Calculated properties

## Ta4Nb3WIr2 in Amm2
rMS-RPBEl results
remark: doubtful: it includes the strain energy of another functional's geometry
E_mix (ref. Ta2W2Ir and Ta2Nb2Ir, both I4/mmm): -19.11 meV atom⁻¹

## Ta2NbWIr in Fmm2
LDA results
remark: doubtful: it includes the strain energy of another functional's geometry
E_mix (ref. Ta2W2Ir and Ta2Nb2Ir, both I4/mmm): -24.72 meV atom⁻¹